- diamond cubic Si, interstitial Ta atom (Ta(i)), charge 0, spin 1/2, about C3v symmetry, nucleus: Si with 4 Si at 2.32 to 2.35 Å, 4.84 Å from the atom with the most spin: DFT-HSE06 (remark: sensitive to the k-mesh) atomic spin population (Voronoi partitioning) 0.030 electrons, s-projected spin magnetization within the atom's PAW sphere 0.006 electrons, l = 1 component of the spin population in the atom's PAW sphere 0.013 electrons
- beta-Si3N4 (P63/m, No. 176), C–P defect pair (CN–PSi), charge +1, spin 1/2, on the N site with 3 Si at a mean 1.73 Å, about Cs symmetry, nucleus: Si with 4 N at 1.72 to 1.78 Å, 4.28 Å from the atom with the most spin, mean of 2 alike: DD-PBE0 on HSE06 geometries atomic spin population (Voronoi partitioning) 0.002 electrons
- α-quartz SiO2 (P3221, No. 154), F–H defect pair (F(O)–H(i)), charge -1, spin 1/2, about C1 symmetry, nucleus: F with 1 Si at 1.68 Å, part of the defect, 2.79 Å from the atom with the most spin: PBEsol on HSE06 geometries (remark: this charge is never the stable one) atomic spin population (Voronoi partitioning) 0.043 electrons
- 4H-SiC (P63mc, No. 186), Si interstitial (Si(i)), 4H polytype, charge +3, spin 1/2, about C3v symmetry, nucleus: Si with 3 C at 1.83 Å and 6 Si at 2.36 to 2.37 Å, part of the defect and with the most spin: DD-PBE0 on HSE06 geometries (remark: this charge is never the stable one) atomic spin population (Voronoi partitioning) 0.332 electrons